DFT results

- V_C near the 4H-SiC/SiO₂ interface, SiO₂ on both polar faces, interface 1: SiO₂ on Si-face 4H-SiC(0001), depth in SiC: 3.8 Å, nearest neighbors of site: 4 Si: TASK (remark: one site in one model; shallow levels aren't counted) stable charge with the Fermi level at the VBM of 4H-SiC 2 e, stable charge with the Fermi level at the CBM of 4H-SiC -2 e